Computed values

Within DFT (r2SCAN), the Sn(Hf)–H(i) complex in monoclinic hafnium(IV) oxide in P2_1/c (total spin moment of 1 μB in the 0 charge state and 0 μB in the -1 charge state, with a metastable structure in the -1 charge state) (remark: one charge is never the lowest (negative U); such values missed their lab check) is found to have a relaxation energy (charge 0, from the geometry of charge -1) of 1.11 eV, a Huang Rhys factor (charge 0, from the geometry of charge -1) of 22, an effective phonon energy (charge 0, along the 0/-1 configuration coordinate) of 44 meV, a relaxation energy (charge -1, from the geometry of charge 0) of 1.01 eV, a Huang Rhys factor (charge -1, from the geometry of charge 0) of 21 and an effective phonon energy (charge -1, along the 0/-1 configuration coordinate) of 42 meV.
the reaction cyclo[CH2CH2CH2CH2CH2CH]* → cyclo[CH2CH2CH2CH2CHCH]* + H* on Si/Ti-terminated C54-TiSi2(131) (axes a < b < c) was studied in optB88-vdW//rev-vdW-DF2 (remark: not checked against measurements), where its reaction energy (each species adsorbed separately) equals 0.37 eV.